{"formula": "aqueous H2O2–F⁻ oxidation of the Ge–H bond of GeH(SiH3)2–H as a molecular model of SiGe", "case": "one-step oxidation mechanism, with 3 additional explicit waters, etchant as a preformed complex at 1 M", "xc": "LC-ωPBE-D3(BJ)/SMD//B3LYP-D4", "remark": "this method missed its lab check", "ΔG of the reactant complex vs. separated reactants (25 °C) [kJ/mol]": 20.9, "Gibbs energy barrier ΔG‡ from separated reactants, new Ge-O and H-O bonds, cleaved Ge-H and O-O bonds and H transfer, 25 °C [kJ/mol]": 187.4, "Gibbs free energy change from the separated reactants to the product complex at 25 °C [kJ/mol]": -328.7}
{"formula": "the aqueous oxidation of the Si-Ge bond of Si(OH)F2-GeH3 (a cluster model of SiGe) by HO2⁻", "case": "3 further explicit waters, etchant at 1 mol/L, multistep oxidation", "xc": "PBE0-D3(BJ)/SMD//B3LYP-D4", "remark": "this method missed its lab check", "ΔG of the reactant complex vs. separated reactants (25 °C) [kJ/mol]": -35.1, "ΔG of the adduct intermediate with respect to the separate reactants at 25 °C [kJ/mol]": -36.9, "relative free energy ΔG of transition state 2 (H transfer accompanying Ge–O formation and rupture of Si–Ge and O–O) at 25 °C with the separated reactants taken as zero [kJ/mol]": -21.6, "Gibbs free energy change from the separated reactants to the product complex at 25 °C [kJ/mol]": -484.5}
{"formula": "the aqueous oxidation of the Si-Ge bond of SiH(GeH3)(OH)-GeH3 (a cluster model of SiGe) by H2O2 with HF", "case": "3 further explicit waters, etchant at 1 mol/L, its parts already together, multistep oxidation", "xc": "r2SCAN-D4/SMD//B3LYP-D4", "remark": "this method missed its lab check", "ΔG of the reactant complex vs. separated reactants (25 °C) [kJ/mol]": 10.5, "ΔG_TS1 vs. isolated reactants (Si–O bond making plus 5 H transfers, T = 25 °C) [kJ/mol]": 57.8, "ΔG of the adduct intermediate with respect to the separate reactants at 25 °C [kJ/mol]": 47.5, "ΔG_rel(TS2) vs. separated reactants, Ge-O making, Si-Ge and O-O breaking, 3 H transfers, 25 °C [kJ/mol]": 48.4, "Gibbs free energy change from the separated reactants to the product complex at 25 °C [kJ/mol]": -442.4}
{"formula": "rupture of the silicon–silicon bond in a SiH2F-SiH3 cluster representing silicon by HF together with H3O⁺ in aqueous medium", "case": "3 extra explicit H2O, [preassociated etchant] = 1 M, associative mechanism", "xc": "DLPNO-CCSD(T)/CBS//B3LYP-D4 plus ωB97M-V/SMD solvation", "remark": "this method missed its lab check", "ΔG of the reactant complex vs. separated reactants (25 °C) [kJ/mol]": 34.3, "ΔG of the adduct intermediate with respect to the separate reactants at 25 °C [kJ/mol]": 54.4, "free-energy change at 25 °C on going from the separated reactants to the second transition state (in which Si–Si breaks and H is transferred) [kJ/mol]": 125.4, "Gibbs free energy change from the separated reactants to the product complex at 25 °C [kJ/mol]": -96.9}
{"formula": "HF-assisted aqueous H2O2 oxidation of Si-H in the Si(OSiH3)(SiH3)2-H model cluster of native silicon oxide", "case": "nonconcerted oxidation, 3 additional explicit H₂O, 1 M preformed etchant complex", "xc": "PBE0-D3(BJ)/SMD//B3LYP-D4", "remark": "this method missed its lab check", "ΔG of the reactant complex vs. separated reactants (25 °C) [kJ/mol]": 28.5, "ΔG_TS1 vs. isolated reactants (Si–O bond making plus 3 H transfers, T = 25 °C) [kJ/mol]": 72.8, "ΔG of the adduct intermediate with respect to the separate reactants at 25 °C [kJ/mol]": 74.9, "second transition-state free energy at 25 °C for oxygen–hydrogen bond formation with hydrogen transfer and cleavage of the Si–H and O–O bonds, referenced to infinitely separated reactants [kJ/mol]": 89.5, "Gibbs free energy change from the separated reactants to the product complex at 25 °C [kJ/mol]": -417.7}
{"formula": "HF-induced B–O bond rupture in aqueous solution for the borosilicate glass model B(OH)2-OSi(OH)3", "case": "1 additional explicit water molecule(s), etchant 1 mol/L, associative pathway", "xc": "r2SCAN-D4/SMD//B3LYP-D4", "remark": "this method missed its lab check", "ΔG of the reactant complex vs. separated reactants (25 °C) [kJ/mol]": 11.2, "free energy of TS1 (B–F formation with H transfer) relative to the isolated reactants at 25 °C [kJ/mol]": 45.8, "relative Gibbs energy of intermediate 1 (adduct, 25 °C, separated reactants = 0) [kJ/mol]": 47.0, "Gibbs energy ΔG of transition state 2 (transfer of hydrogen) relative to the infinitely separated reactants at 25 °C [kJ/mol]": 60.5, "relative Gibbs energy of the adduct INT2 (25 °C, separated reactants as zero) [kJ/mol]": 11.0, "relative free energy of TS3 (2 H transfers, 25 °C, isolated reactants = 0) [kJ/mol]": 43.5}
{"formula": "Ge–O scission in SiGe oxide by F⁻(aq) (cluster model: Ge(OH)3-OSiH3)", "case": "microsolvated by 2 extra waters, 1 mol/L etchant, associative route", "xc": "ωB97M-V/C-PCM//B3LYP-D4", "remark": "this method missed its lab check", "ΔG of the reactant complex vs. separated reactants (25 °C) [kJ/mol]": -6.7, "Gibbs free energy of the first transition state (Ge-F bond formation) relative to the separated reactants at 25 °C [kJ/mol]": -2.0, "ΔG of the adduct intermediate with respect to the separate reactants at 25 °C [kJ/mol]": -22.4, "ΔG‡(TS2) with respect to the separated reactants for Ge–O bond scission at 25 °C [kJ/mol]": 31.2, "Gibbs free energy change from the separated reactants to the product complex at 25 °C [kJ/mol]": -9.2}
{"formula": "H3PO4-assisted hydrolysis of the Si–Ge bond in the SiGe cluster model Si(GeH3)3-GeH3 in aqueous solution", "case": "direct reaction in 1 M etchant without forming an adduct, 3 extra explicit solvent waters", "xc": "r2SCAN-D4/SMD//B3LYP-D4", "remark": "this method missed its lab check", "ΔG of the reactant complex vs. separated reactants (25 °C) [kJ/mol]": 38.0, "ΔG(INT) relative to isolated reactants (bond cleaved, new group on central atom, T = 25 °C) [kJ/mol]": 120.5, "Gibbs free energy of TS2 (2 H transfers) relative to the separated reactants at 25 °C [kJ/mol]": 116.8, "Gibbs free energy change from the separated reactants to the product complex at 25 °C [kJ/mol]": 5.1}
{"formula": "Zr(OH)3-NHZr(OH)3 + HF/H3O⁺ reaction (aq, Zr–N cleavage, cluster model of oxidized Zr nitride surface)", "case": "reactants plus 3 explicit H2O, preformed etchant complex conc. 1 M, incoming group attaches to the metal first", "xc": "r2SCAN-D4/SMD//B3LYP-D4", "remark": "this method missed its lab check; includes the metal's uptake of water; the metal may hold too few waters; forms with a further bridge, which can be much lower, were left out", "ΔG of the reactant complex vs. separated reactants (25 °C) [kJ/mol]": -189.7, "free energy of the second transition state (Zr–N bond breaking and 2 hydrogen transfers) with respect to the isolated reactants at 25 °C [kJ/mol]": -176.4, "Gibbs free energy change from the separated reactants to the product complex at 25 °C [kJ/mol]": -301.0}
{"formula": "oxidative attack of aqueous H2O2, accompanied by the F⁻ ion, on the Si–Ge bond of the SiGe model cluster SiH2(OH)-GeH3", "case": "nonconcerted oxidation, 3 additional explicit H₂O, 1 M preformed etchant complex", "xc": "LC-ωPBE-D3(BJ)/SMD//B3LYP-D4", "remark": "this method missed its lab check", "ΔG of the reactant complex vs. separated reactants (25 °C) [kJ/mol]": 9.0, "free energy of TS1 (Si–O formation with H transfer) relative to the isolated reactants at 25 °C [kJ/mol]": 51.4, "relative Gibbs energy of intermediate 1 (adduct, 25 °C, separated reactants = 0) [kJ/mol]": 44.0, "Gibbs free energy of TS2 (2 H transfers) relative to the separated reactants at 25 °C [kJ/mol]": 49.6, "relative Gibbs energy of the adduct INT2 (25 °C, separated reactants as zero) [kJ/mol]": 42.2, "Gibbs energy of the third transition state relative to the separated reactants (Ge-O forming, Si-Ge breaking, O-O breaking and H transfer, 25 °C) [kJ/mol]": 91.8}
{"formula": "aqueous reaction Si(NH2)(OH)2-N(SiH3)2 + H2PO4⁻ (Si–N scission, SiN_x cluster model)", "case": "microsolvated by 3 extra waters, 1 mol/L etchant, associative route", "xc": "r2SCAN-D4/SMD//B3LYP-D4", "remark": "this method missed its lab check", "ΔG of the reactant complex vs. separated reactants (25 °C) [kJ/mol]": -5.7, "Gibbs free energy of the first transition state (Si-O bond formation) relative to the separated reactants at 25 °C [kJ/mol]": 16.4, "relative Gibbs energy of intermediate 1 (adduct, 25 °C, separated reactants = 0) [kJ/mol]": -21.6, "Gibbs energy ΔG of transition state 2 (transfer of hydrogen) relative to the infinitely separated reactants at 25 °C [kJ/mol]": 3.9, "relative Gibbs energy of the adduct INT2 (25 °C, separated reactants as zero) [kJ/mol]": 8.2, "Gibbs free energy of TS3 (Si-N bond cleavage) relative to the separated reactants at 25 °C [kJ/mol]": 12.6}
{"formula": "the aqueous cleavage of the Hf-N bond of Hf(OH)3-NHHf(OH)3 (a cluster model of the oxidised surface of a nitride of Hf) by water", "case": "3 further explicit waters, in pure water, hydrolysis", "xc": "ωB97M-V/C-PCM//B3LYP-D4", "remark": "this method missed its lab check; includes the metal's uptake of water; the metal may hold too few waters; forms with a further bridge, which can be much lower, were left out", "ΔG of the reactant complex vs. separated reactants (25 °C) [kJ/mol]": -223.9, "ΔG(separated reactants → TS) at 25 °C for Hf–N rupture [kJ/mol]": -140.1, "Gibbs free energy change from the separated reactants to the product complex at 25 °C [kJ/mol]": -243.7}
{"formula": "aqueous oxidation of the Si-H bond in SiF3-H by H2O2 with HCl", "case": "nonconcerted oxidation, 3 additional explicit H₂O, 1 M preformed etchant complex", "xc": "PBE0-D3(BJ)/SMD//B3LYP-D4", "remark": "this method missed its lab check", "ΔG of the reactant complex vs. separated reactants (25 °C) [kJ/mol]": 31.4, "ΔG of the adduct intermediate with respect to the separate reactants at 25 °C [kJ/mol]": 42.6, "Gibbs energy of the second transition state relative to the separated reactants (Si-O forms, H-O forms, Si-H breaks, O-O breaks and H transfer, 25 °C) [kJ/mol]": 79.1, "Gibbs free energy change from the separated reactants to the product complex at 25 °C [kJ/mol]": -427.5}
{"formula": "cleavage of the Si–O bond in Si(CH3)(OH)2-OSiH3, a molecular model of low-k organosilicate glass, by aqueous HF", "case": "no further explicit waters, etchant at 1 mol/L, associative path", "xc": "r2SCAN-D4/SMD//B3LYP-D4", "remark": "this method missed its lab check", "ΔG of the reactant complex vs. separated reactants (25 °C) [kJ/mol]": -0.1, "free energy of TS1 (Si–F formation with H transfer) relative to the isolated reactants at 25 °C [kJ/mol]": 91.7, "ΔG of the adduct intermediate with respect to the separate reactants at 25 °C [kJ/mol]": 49.0, "ΔG‡ of the second TS (Si–O scission with H transfer, 25 °C) measured from the separated reactants [kJ/mol]": 84.0, "Gibbs free energy change from the separated reactants to the product complex at 25 °C [kJ/mol]": -14.8}
{"formula": "reaction of the NH2O⁻ anion with GeH(SiH3)(OH)–SiH3 (model compound for SiGe) that cleaves the Ge–Si linkage in water", "case": "direct reaction in 1 M etchant without forming an adduct, 3 extra explicit solvent waters", "xc": "PBE0-D3(BJ)/SMD//B3LYP-D4", "remark": "this method missed its lab check", "ΔG of the reactant complex vs. separated reactants (25 °C) [kJ/mol]": -1.5, "ΔG(INT) relative to isolated reactants (bond cleaved, new group on central atom, T = 25 °C) [kJ/mol]": 73.7, "Gibbs energy ΔG of transition state 2 (transfer of hydrogen) relative to the infinitely separated reactants at 25 °C [kJ/mol]": 84.6, "Gibbs free energy change from the separated reactants to the product complex at 25 °C [kJ/mol]": 8.2}
{"formula": "aqueous cleavage of the Si-O bond of Si(NH2)3-OSiH3 (a cluster model of silicon oxynitride) by HO2⁻ (keeping its O-O bond)", "case": "microsolvated by 3 extra waters, 1 mol/L etchant, associative route", "xc": "LC-ωPBE-D3(BJ)/SMD//B3LYP-D4", "remark": "this method missed its lab check", "ΔG of the reactant complex vs. separated reactants (25 °C) [kJ/mol]": 16.0, "free energy of TS1 (Si–O formation with H transfer) relative to the isolated reactants at 25 °C [kJ/mol]": 53.7, "relative Gibbs energy of intermediate 1 (adduct, 25 °C, separated reactants = 0) [kJ/mol]": 13.0, "Gibbs energy ΔG of transition state 2 (transfer of hydrogen) relative to the infinitely separated reactants at 25 °C [kJ/mol]": 20.4, "relative Gibbs energy of the adduct INT2 (25 °C, separated reactants as zero) [kJ/mol]": -11.8, "ΔG(TS3, Si–O formation) vs. separated reactants at 25 °C [kJ/mol]": 53.2}
{"formula": "aqueous cleavage of the Si-O bond of Si(OH)2-O in the ring Si(OH)2O(SiH2O)3 (a cluster model of SiO2) by HF2⁻ with NH4⁺", "case": "3 extra explicit H2O, [preassociated etchant] = 1 M, associative mechanism", "xc": "r2SCAN-D4/SMD//B3LYP-D4", "remark": "this method missed its lab check", "ΔG of the reactant complex vs. separated reactants (25 °C) [kJ/mol]": 10.1, "free energy of TS1 (Si–F formation with H transfer) relative to the isolated reactants at 25 °C [kJ/mol]": 37.5, "relative Gibbs energy of intermediate 1 (adduct, 25 °C, separated reactants = 0) [kJ/mol]": 24.2, "relative Gibbs energy of the adduct INT2 (25 °C, separated reactants as zero) [kJ/mol]": 37.6, "Gibbs free energy of TS3 (Si-O bond cleavage) relative to the separated reactants at 25 °C [kJ/mol]": 39.7, "Gibbs free energy change from the separated reactants to the product complex at 25 °C [kJ/mol]": 4.0}
{"formula": "reaction of the H2F3⁻ anion with Si(CH2SiH3)(OH)2–NHSiH3 (model compound for SiCN) that cleaves the Si–N linkage in water", "case": "microsolvated by 3 extra waters, 1 mol/L etchant, associative route", "xc": "ωB97M-V/C-PCM//B3LYP-D4", "remark": "this method missed its lab check", "ΔG of the reactant complex vs. separated reactants (25 °C) [kJ/mol]": 42.2, "Gibbs free energy of the first transition state (Si-F bond formation) relative to the separated reactants at 25 °C [kJ/mol]": 63.5, "ΔG of the adduct intermediate with respect to the separate reactants at 25 °C [kJ/mol]": 7.2, "Gibbs free energy change from the separated reactants to the product complex at 25 °C [kJ/mol]": -25.5}
{"formula": "Si-Si bond oxidation by H2O2 in water (silicon cluster model Si(OH)3-SiH2OH)", "case": "stepwise oxidation mechanism, 3 additional explicit waters, etchant concentration 1 mol/L", "xc": "r2SCAN-D4/SMD//B3LYP-D4", "remark": "this method missed its lab check", "ΔG of the reactant complex vs. separated reactants (25 °C) [kJ/mol]": 3.9, "ΔG_TS1 vs. isolated reactants (Si–O bond making plus 2 H transfers, T = 25 °C) [kJ/mol]": 57.9, "relative Gibbs energy of intermediate 1 (adduct, 25 °C, separated reactants = 0) [kJ/mol]": 49.3, "relative Gibbs energy of the adduct INT2 (25 °C, separated reactants as zero) [kJ/mol]": 41.9, "Gibbs energy of the third transition state relative to the separated reactants (Si-O forms, Si-Si breaks, O-O breaks and 2 H transfers, 25 °C) [kJ/mol]": 43.8, "Gibbs free energy change from the separated reactants to the product complex at 25 °C [kJ/mol]": -572.3}
{"formula": "H3PO4-promoted hydrolytic Ge-H bond rupture in the GeH2(SiH3)-H cluster of SiGe in water", "case": "direct reaction in 1 M etchant without forming an adduct, 3 extra explicit solvent waters", "xc": "ωB97M-V/C-PCM//B3LYP-D4", "remark": "this method missed its lab check", "ΔG of the reactant complex vs. separated reactants (25 °C) [kJ/mol]": 39.7, "free energy change at 25 °C from the separate reactants to the transition state for Ge-O bond making, Ge-H bond breaking and 2 H transfers [kJ/mol]": 168.4, "Gibbs free energy change from the separated reactants to the product complex at 25 °C [kJ/mol]": 38.3}
{"formula": "aqueous cleavage of the Si-Si bond of Si(OH)3-SiH2CH3 (a cluster model of carbon-doped silicon) by HF", "case": "microsolvated by 3 extra waters, 1 mol/L etchant, associative route", "xc": "ωB97M-V/C-PCM//B3LYP-D4", "remark": "this method missed its lab check", "ΔG of the reactant complex vs. separated reactants (25 °C) [kJ/mol]": 20.0, "Gibbs free energy of the first transition state (Si-F bond formation) relative to the separated reactants at 25 °C [kJ/mol]": 67.7, "ΔG of the adduct intermediate with respect to the separate reactants at 25 °C [kJ/mol]": 56.6, "relative Gibbs energy of TS2 at 25 °C (Si-Si bond cleavage and 3 H transfers, separated reactants = 0) [kJ/mol]": 111.0, "Gibbs free energy change from the separated reactants to the product complex at 25 °C [kJ/mol]": -116.9}
{"formula": "Si–Si bond cleavage by water in the Si cluster model Si(SiH3)F2-SiH3 in the aqueous phase", "case": "microsolvated by 6 additional waters, in pure water, associative channel", "xc": "PBE0-D3(BJ)/SMD//B3LYP-D4", "remark": "this method missed its lab check", "ΔG of the reactant complex vs. separated reactants (25 °C) [kJ/mol]": 23.4, "free energy of TS1 (Si–O formation with H transfer) relative to the isolated reactants at 25 °C [kJ/mol]": 33.3, "relative Gibbs energy of intermediate 1 (adduct, 25 °C, separated reactants = 0) [kJ/mol]": 13.8, "free energy of the second transition state (Si–Si bond breaking) with respect to the isolated reactants at 25 °C [kJ/mol]": 61.8, "Gibbs free energy of the second intermediate (bond cleaved, new group on the central atom) relative to the separated reactants at 25 °C [kJ/mol]": 57.1, "Gibbs free energy change from the separated reactants to the product complex at 25 °C [kJ/mol]": -83.5}
{"formula": "aqueous cleavage of the Sn-O bond of Sn(OH)3-OZn(OH)(H2O)2 (a cluster model of an oxide of In, Ga, Zn or Sn, such as IGZO or ITO) by HF with H3O⁺", "case": "reactants plus 3 explicit H2O, preformed etchant complex conc. 1 M, incoming group attaches to the metal first", "xc": "LC-ωPBE-D3(BJ)/SMD//B3LYP-D4", "remark": "this method missed its lab check; includes the metal's uptake of water; the metal may hold too few waters; forms with a further bridge, which can be much lower, were left out", "ΔG of the reactant complex vs. separated reactants (25 °C) [kJ/mol]": -152.6}
{"formula": "aqueous cleavage of the Si-C bond of Si(OH)-CH2 at a corner of the cage Si4(CH2)6, whose other corners bear H (a cluster model of SiC) by acid hydrolysis with H3O⁺", "case": "dissociative route in 1 M etchant with 3 extra explicit solvent waters", "xc": "LC-ωPBE-D3(BJ)/SMD//B3LYP-D4", "remark": "this method missed its lab check; probably too high, as the hydronium must stay beside the bond", "ΔG of the reactant complex vs. separated reactants (25 °C) [kJ/mol]": 28.3, "Gibbs energy of the first transition state relative to the separated reactants (Si-C breaks and 3 H transfers, 25 °C) [kJ/mol]": 160.0, "G(intermediate) − G(separated reactants) at 25 °C (bond cleaved, no new bond in its place) [kJ/mol]": 79.2, "Gibbs free energy change from the separated reactants to the product complex at 25 °C [kJ/mol]": -32.4}